First-principles data

| Compound | Space group | Case | Method | Remark | Result |
|---|---|---|---|---|---|
| Cu1 Ga1 Pt2 | P4/mmm, no. 123 | - | r2SCAN meta-GGA | - | density of states N(E) averaged over approximately EF ± 0.4 eV 0.226 states/eV per atom; shear modulus (VRH average) 77.82 GPa; VRH Young's modulus 208.1 GPa; single-crystal elastic constant C11 307.4 GPa; single-crystal elastic constant C12 168.5 GPa; single-crystal elastic constant C13 174.3 GPa |
| NbCoNiAl | F-43m | neutral Ni vacancy, 32-atom cell | HSE06 hybrid DFT | - | density of states N(E) averaged over approximately EF ± 0.4 eV 0.298 states/eV per atom; spin polarisation of the electronic states near the Fermi level 28.23 %; total magnetization of the cell 18.02 μB; maximum site-projected spin moment 1.782 μB |
| Ca2 Cu4 Ge3 Zn1 | P-4m2, no. 115 | - | vdW-DF-cx | - | density of states N(E) averaged over approximately EF ± 0.4 eV 0.403 states/eV per atom |
| B1 Ni6 Sc2 | Fm-3m, no. 225 | B-site Ga (Ga_B), 1 in every 4 substituted | HSE06 hybrid DFT | doubtful: the average over energy may be far from the value at the Fermi level itself, and can even change the other way | density of states N(E) averaged over approximately EF ± 0.4 eV 0.404 states/eV per atom |